PBEsol ΔSCF on r2SCAN+rVV10 geometries run on bare cubic TaN(100), distorted, surface Ta atom (bonded to 5 N, and to S of the adsorbate; 0.5 Å below the adsorbate-free surface's top heavy atom) beside reacted SOCl2 (split into OS (on Ta) and 2 × Cl (on Ta)), coverage 0.65 per nm² (remark: its lab check passed, but had no case like this; the thin slab distorts; the surface is metastable, as it has a lower form; the slab is probably too thin, so it may be 0.4 eV off; other products may be lower) finished: XPS chemical shift of Ta 4f7/2 from the substrate component = -0.36 eV
PBEsol ΔSCF on r2SCAN+rVV10 geometries run on Ta2O5 (amorphous, 4.7 surface OH per nm²), Ta atom (in Cl3Ta; bonded to 3 Cl, and to 3 O of the surface) of the adsorbed product of the step O-H* + O-TaCl4* → (O)2TaCl3* + HCl (earlier: TaCl5 binds at O-H and loses Cl as HCl), coverage 0.79 per nm² (remark: its lab check passed, but had no case like this; one small patch, and a learned potential made the glass; the surface is metastable, as it has a lower form; the product may have lower forms; less sure for a transition metal in a compound) finished: XPS chemical shift of Ta 4f7/2 from the substrate component = -0.41 eV